We ran DFT (PBEsol) on Si replacing Bi (Si(Bi)) in RbLi2BiCl6 [R-3] (1/4 substitution) and found that its computed max. energy gap near E$_F$ is 2.228 eV and its computed energy of the lowest unoccupied state relative to the highest occupied state is 0.290 eV.

When the point defect Al$_{Ga}^{0}$ in ordered TiIrCoGa$_{0.5}$Al$_{0.5}$ [P$\bar{4}$m2, tetragonal] (periodic cell with 32 atoms) is calculated with r2SCAN meta-GGA, the DOS near E$_F$ (about ±0.4 eV) is 0.295 states/eV per atom, the spin polarisation near the Fermi level is 95.01 %, the M$_{tot}$ per cell is 8 Bohr magnetons and the largest atomic spin magnetic moment is 1.249 Bohr magnetons.